Computed values

DFT (PBE) gives CdSn3O4 in P4mm a calculated band gap of 0.45 eV.